1. amorphous HfO2 with a surface fluorine density of 6.7 nm⁻², surface Hf atom (bonded to 3 O and 3 F, and to O of the adsorbate; 2.7 Å below the adsorbate-free surface's top heavy atom) beside intact adsorbed CO2, adsorbed at an areal density of 0.84/nm²: HSE06 ΔSCF on r2SCAN+rVV10 geometries (remark: its lab check passed, but had no case like this; one small patch, and a learned potential made the glass; the surface is metastable, as it has a lower form; its calibration, in a metal, may not carry over; a bond of the surface opens; less sure for a transition metal in a compound) BE(Hf 4f7/2) relative to E_vac of the surface prior to adsorption (single-line experimental calibration) 22.78 eV